Simulation summary

compound; symmetry; system; method; remark; equilibrium E_a for Pd-vacancy-assisted diffusion from the ground-state site, Pd-rich [eV]; activation energy for Pd-vacancy-mediated diffusion at equilibrium under Si-rich conditions, referenced to the most stable site [eV]
palladium silicide; P-62m, #189; dissolved Fe, element-rich limits at μ_i = μ_i(pure element) or where a vacancy formation energy reaches zero, other compounds neglected; DFT-r2SCAN; "this method missed its lab check; this route is in doubt"; 3.87; 1.44